DFT results

r2SCAN+rVV10 gives one Cr atom on free-standing graphene with a six-atom hole (one ring) (where it lands) (remark: the spin state depends on the k-mesh) a Cr magnetic moment (Hirshfeld) of 3.75 μ_B and a spin moment of the whole cell (N↑ − N↓) of 2 μ_B.

r2SCAN+rVV10 predicts that one Cr atom on free-standing monolayer 1T-PtSe2 with one Se vacancy in the upper face (where it lands from below) (remark: the spin state depends on the k-mesh) has a Cr magnetic moment (Hirshfeld) of 4.42 μ_B and a spin moment of the whole cell (N↑ − N↓) of 6 μ_B.